Simulation summary

We ran MACE-MPA-0 (machine-learned potential) on monoclinic PbAg2BaSSe3 [#8] and found that its bulk modulus is 36 GPa.

We ran PET-OMat-S (machine-learned potential) on rhombohedral TiCr4C5 [#166] and found that its elastic constant C44 is 186.0 GPa, its Poisson's ratio (Hill average) is 0.241, its longitudinal speed of sound in a polycrystal is 9.047 km/s, its transverse speed of sound in a polycrystal is 5.282 km/s and its elastic Debye temperature is 845.8 K.

We ran r²SCAN on tetragonal Lu2Ba3O6 [#139] and found that its mean electron effective mass is 1.15 m_e.

We ran r²SCAN on monoclinic ZnCa2NSb [#11] (-1% (100) biaxial strain) and found that its volume is 21.6 Å³/atom.